| compound | symmetry | case | theory | average lateral strain [%] |
|---|---|---|---|---|
| O3-NaCoO2 | R-3m | -4.5% uniaxial strain along [0001] | PBEsol | 0.918 |
| trigonal TiVCl6 | P-31m | +0.8% uniaxial strain along [0001] | PBE+D3(BJ) | -0.119 |
| hexagonal ScFeGe | P-62m | +1.6% uniaxial strain along [0001] | PBE | -0.482 |
| tetragonal CrTiN2 | P4/mmm | -1% uniaxial strain along [001] | PBE | 0.151 |
| tetragonal Sr2ZrRuO6 | I4/m | +2% uniaxial strain along [001] | PBE | -0.535 |
| trigonal ordered In0.75Ga0.25Se0.75S0.25 | P3m1 | +2.4% uniaxial strain along [11-20] | PBE+D3(BJ) | -0.660 |
| In5Sb4Bi | R3m | +0.75% uniaxial strain along [0001] | PBEsol | -0.179 |
| tetragonal ordered In0.5Al0.5P | P-4m2 | +1% uniaxial strain along [110] | PBE | -0.336 |
| MgCd2PAs | P3m1 | +1.2% uniaxial strain along [11-20] | PBEsol | -0.402 |
| rhombohedral ordered Sc0.5In0.5N | R-3m | +3% uniaxial strain along [0001] | PBE | -0.519 |
| rhombohedral CuGaCr2Se6 | R3 | -0.5% uniaxial strain along [0001] | PBEsol | 0.085 |
| tetragonal Rb2Mg2SbBi | P4mm | -1% uniaxial strain along [001] | PBE | 0.210 |
| trigonal GeSi2 | P3m1 | -1% uniaxial strain along [0001] | PBEsol | 0.181 |
| clinopyroxene MgGeO3 | C2/c | +3.6% uniaxial strain along [001] | PBEsol | -0.812 |
| hexagonal Sc4CdPb | P-6m2 | +2% uniaxial strain along [1-100] | PBEsol | -0.652 |
| SiC | P-6m2 | +1% uniaxial strain along [1-100] | r2SCAN+rVV10 | -0.193 |
| hexagonal ZnIn2S4 | P6_3mc | -3% uniaxial strain along [1-100] | PBE+D3(BJ) | 0.936 |
| wurtzite Si0.5Ge0.5 | P6_3mc | +1.2% uniaxial strain along [11-20] | PBEsol | -0.216 |
| tetragonal ordered Sr0.5Ba0.5HfO3 | P4/mmm | -1.5% uniaxial strain along [110] | LDA | 0.416 |
| rhombohedral AuLi5Cl6 | R3 | +2.4% uniaxial strain along [0001] | PBE | -0.876 |
| rhombohedral Sc2O3 | R3m | +1.2% uniaxial strain along [11-20] | PBEsol | -0.476 |
| trigonal Si2CGe | P3m1 | -2.4% uniaxial strain along [0001] | r²SCAN | 0.473 |
| MgFBr | P63/mmc | -1.2% uniaxial strain along [1-100] | r²SCAN | 0.577 |
| tetragonal Cu2TlInSe4 | I-4 | +2.4% uniaxial strain along [001] | PBE | -0.919 |